Calculated properties

Within PBEsol+D3(BJ), zinc-blende GaAs (F-43m) is found to have a bulk modulus of 72 GPa. As measured, GaAs (F-43m) has a bulk modulus of 74.8 GPa (single crystal, 300 K, from single-crystal elastic constants). Within DFT (PBEsol), YGeSbTe$_{4}$ (I$\bar{4}$m2) is found to have a V/N of 31.2 Å3/atom.